Calculated properties

Ni2IBr3 (space group P-3m1) by r²SCAN+U+rVV10 -> ΔE_hull 10 meV per atom, ρ_calc 5.27 g/cm³, formation energy with SOC -0.553 eV per atom